Computed values

bare Ru(0001) slab, reaction Ru(EtCp)2 → C14H17Ru* + H* (by C-H scission; Ru(EtCp)2 = bis(ethylcyclopentadienyl)ruthenium) at a full inhibitor layer of imidazole (bound by imidazole → C3H3N2* + ½ H2; 4.4 per nm²), less one molecule per cell,, 1.57 nm² supercell, gas pressure 10 Pa
functional: transition-state theory on rev-vdW-DF2//r²SCAN+rVV10
remark: not checked against measurements; with estimated vibrations
Arrhenius activation energy of the reaction from the adsorbed state at 250 °C: 0.36 eV
common logarithm of the forward reaction rate coefficient (per second, from the adsorbed state) at 250 °C: 9.3
log10 of the reactive sticking coefficient at 250 °C: -2.6

amorphous HfO2 with 6.7 OH per 100 Å² of surface, reaction O-H* + Mo(NtBu)2(NMe2)2 → O-Mo(NtBu)(NHtBu)(NMe2)2* (Mo(NtBu)2(NMe2)2 = bis(tert-butylimido)bis(dimethylamido)molybdenum), A = 2.39 nm² per cell
functional: r²SCAN+rVV10
remark: this method missed its lab check on barriers; one patch of a glass that a learned potential made
activation barrier relative to the adsorbed state: 0.39 eV
apparent barrier (transition state vs. separated reactants): -1.31 eV

clean (100)-oriented TiN surface, reaction Mn(iPr-amd)2 → Mn(iPr-amd)* + iPr-amd* (Mn(iPr-amd)2 = bis(N,N'-diisopropylacetamidinato)manganese) at a full inhibitor layer of aniline (bound by aniline → C6H6N* + ½ H2; 4.5 per nm²), 1.78 nm² supercell, gas pressure 10 Pa
functional: transition-state theory on rev-vdW-DF2//r²SCAN+rVV10
remark: not checked against measurements; a structure isn't fully relaxed; a surface atom is drawn up, over an unknown barrier; from a constrained structure, not a true saddle; the final products' energy is unknown; with estimated vibrations
log10 of the site-normalized net reaction rate in s⁻¹ at 150 °C, with competing channels neglected: -89.9
log10 of the site-normalized net reaction rate in s⁻¹ at 250 °C, with competing channels neglected: -73.6
log10 of the site-normalized net reaction rate in s⁻¹ at 350 °C, with competing channels neglected: -62.6

methylated a-SiO2 (SiOCH model) with 2.8 Si-CH3 and 1.4 OH per nm², reaction O-H* + Co(iPr-amd)2 → O-Co(iPr-amd)* + HiPr-amd (Co(iPr-amd)2 = bis(N,N'-diisopropylacetamidinato)cobalt), 1.45 nm² supercell, gas pressure 10 Pa
functional: transition-state theory on ωB97M-V//r²SCAN+rVV10
remark: r2SCAN+rVV10 missed its lab check on sticking probabilities; one patch of a glass that a learned potential made; the slab may have a lower form
log10 of the site-normalized net reaction rate in s⁻¹ at 150 °C, with competing channels neglected: 4.1
log10 of the site-normalized net reaction rate in s⁻¹ at 250 °C, with competing channels neglected: 4.0
log10 of the site-normalized net reaction rate in s⁻¹ at 350 °C, with competing channels neglected: 3.3
log10 of the site-normalized net reaction rate in s⁻¹ at 450 °C, with competing channels neglected: 2.3

bare W(110) slab, reaction [C4H9S]* + WCl5 → Cl* + [C4H9S]WCl4 at a full inhibitor layer of butanethiol (bound by BuSH → C4H9S* + ½ H2; 6.1 per nm²), 1.48 nm² supercell, gas pressure 10 Pa
functional: transition-state theory on optB88-vdW//r²SCAN+rVV10
remark: not checked against measurements; a higher saddle may lie on the way; an inhibitor lifts off the surface, over an unknown barrier; from a constrained structure, not a true saddle; includes a rearrangement of the surface; the adsorbed precursor is ionized, so this holds only at about one per cell; the top may be a constrained point on the way into the layer; with estimated vibrations
Arrhenius activation energy of the reaction from the adsorbed state at 400 °C: 2.69 eV
common logarithm of the forward reaction rate coefficient (per second, from the adsorbed state) at 400 °C: -7.5

bare Mo(110) slab, MoF6 adsorbed on a full inhibitor layer of butanal (bound by butanal → C4H7O* + ½ H2; 5.9 per nm²), A = 1.54 nm² per cell
functional: transition-state theory on r²SCAN+rVV10
remark: not checked against measurements; each molecule is taken to wait as the bound ion; the adsorbed precursor is ionized, so this holds only at about one per cell; with estimated vibrations
Arrhenius activation energy Ea,des for desorption of the intact molecule, T = 400 °C: 1.55 eV
log10(ν_des / s⁻¹) for desorption of the intact molecule at 400 °C: 15.3
log10[k_des,mol (s⁻¹)] at 250 °C: 0.4
log10[k_des,mol (s⁻¹)] at 400 °C: 3.7
log10[k_des,mol (s⁻¹)] at 550 °C: 5.8

bare Cu(111) slab, reaction Cu-[C4H11Si]* + HfCl4 → Cu-HfCl3* + [C4H11Si]Cl at a full inhibitor layer of butylsilane (bound by SiH3(nBu) → SiC4H11* + ½ H2; 6.1 per nm²), A = 1.48 nm² per cell
functional: r²SCAN+rVV10
remark: not checked against measurements; a surface atom is drawn up, over an unknown barrier; from a constrained structure, not a true saddle
apparent barrier (transition state vs. separated reactants): 6.48 eV
activation barrier relative to the adsorbed state: 6.79 eV

bare amorphous Al2O3, reaction [C6H6N]* + HfCl4 → Cl* + [C6H6N]HfCl3 at a full inhibitor layer of aniline (bound by aniline → C6H6N* + H*; 2.7 per nm²), 1.11 nm² cell, gas at 10 Pa
functional: transition-state theory on optB88-vdW//r²SCAN+rVV10
remark: not checked against measurements; from a constrained structure, not a true saddle; one patch of a glass that a learned potential made; the products lie above the transition state; with estimated vibrations
Arrhenius activation energy of the reaction from the adsorbed state at 250 °C: 0.72 eV
common logarithm of the forward reaction rate coefficient (per second, from the adsorbed state) at 250 °C: 6.2
log10 of the reactive sticking coefficient at 250 °C: -2.5